DFT results

Ba2LaFeO6 [Fm-3m]; r2SCAN+U; formation enthalpy -2.64 eV per atom
YSbSe3 [Pnma]; DFT (r2SCAN); G-modulus 18 GPa; Young modulus 47 GPa